| Formula | Symmetry | System | Method | Result |
|---|---|---|---|---|
| orthorhombic Ba<sub>2</sub>F<sub>2</sub>S<sub>3</sub>V | Pnma | - | r2SCAN and HSE06 | ε<sub>s</sub> 10.0 |
| CuAu-ordered GaAs<sub>0.5</sub>P<sub>0.5</sub> | P-4m2 | 600 K | r2SCAN meta-GGA | κ<sub>lat</sub> (a axis) 21 W m-1 K-1; lattice thermal conductivity κ<sub>l</sub> in the b direction 21 W m-1 K-1; lattice thermal conductivity κ<sub>l</sub> in the c direction 18 W m-1 K-1 |
| monoclinic AsCdGeP | Cc | - | r2SCAN meta-GGA | high-frequency relative permittivity 12.4; ionic permittivity 2.44; refractive index 3.52; optical birefringence 0.073; sub-bandgap reflectance 0.311; electronic polarisability 18.0 Å³ per formula unit |
| rhombohedral In<sub>4</sub>MgMnSe<sub>8</sub> | R3m | - | r2SCAN+rVV10 | Mg RMS displacement per axis at 0 K 0.060 Å; Mn RMS displacement per axis at 0 K 0.054 Å; In RMS displacement per axis at 0 K 0.043 Å; Se RMS displacement per axis at 0 K 0.044 Å |